DFT results

crystal; symmetry; system; functional; remark; result; expt.
orthorhombic NdFeO3; -; -; HSE06; 4f levels left out; computed band gap 3.63 eV; optical gap = 2.06 eV (orthorhombic)
3R-ZrCl2; R3m; -; PBEsol, with the gap widened to HSE06's; -; "electronic permittivity with the gap widened to HSE06's 8.2; static permittivity with the gap widened to HSE06's 8.5"; -
ThCoGe2; Cmcm; -; Ziman's formula (on r²SCAN's electron-phonon coupling, with PBEsol's spin-orbit correction); -; rise of the phonon-limited resistivity with temperature at 300 K in r2SCAN, with any correction for spin-orbit coupling 0.357 % per K; -
orthorhombic Si2Te; Cmcm; -; r²SCAN+rVV10; -; "shear modulus 22 GPa; Young's modulus 54 GPa"; -
half-Heusler TiPtSn; F-43m; -; r2SCAN; -; "lattice thermal conductivity along a at 300 K by the Boltzmann equation in r2SCAN 18.56 W/(m K); lattice thermal conductivity along b at 300 K by the Boltzmann equation in r2SCAN 18.56 W/(m K); lattice thermal conductivity along c at 300 K by the Boltzmann equation in r2SCAN 18.56 W/(m K); free path beyond which half of the heat is carried at 300 K by the Boltzmann equation in r2SCAN 144.0 nm; mean lattice thermal conductivity with one isotope of each element at 300 K by the Boltzmann equation in r2SCAN 19.05 W/(m K); share of the heat-carrying phonons' scattering that is by four-phonon collisions at 300 K by the Boltzmann equation in r2SCAN 4.4 %"; -
monoclinic Ag2ZnSiTeS3; Cm; -; r2SCAN; -; net magnetic moment 0.00 μB/atom; -
Y4Co3Ga16; P4/mmm; (111) surface, no spin; r2SCAN; -; surface energy 1.31 J/m2; -
NbNi2Al5; I4/mmm; (001) surface, no spin; r²SCAN+rVV10; -; surface energy 2.20 J/m2; -
half-Heusler NbCoSb; -; -; r2SCAN; -; "width of the hyperbolic range of photon energy 0.00 eV; chroma C* 7; lightness L* 80.3; redness a* -7; yellowness b* 1; least plasma energy over polarisations 3.02 eV"; -
KZn2(BO3)Br2; R32; -; r2SCAN; -; "density 3.19 g/cm³; energy above competing phases -10 meV/atom; cohesive energy 4.28 eV/atom"; -
trigonal Zn4Ta2O9; P-3c1; -; HSE06, on the structure from r²SCAN; -; electronic permittivity in HSE06 4.18; -
ScTi5N6; C2/m; -; r2SCAN; -; volume 9.7 Å³/atom; -